Crystal & Space group & System & Functional & Remark & Result \\
\hline
calcium ferrite-type MgAl$_2$O$_4$ & - & at T = 300 K & DFT-r2SCAN & - & frequency below which heat is carried (50%) 142 cm-1; frequency below which heat is carried (90%) 384 cm-1 \\
Sr$_7$Nb$_6$O$_{21}$ & R$\bar{3}$ & - & DFT-r2SCAN & has imaginary modes; may be too low, without LO-TO splitting & highest phonon frequency 834 cm-1 \\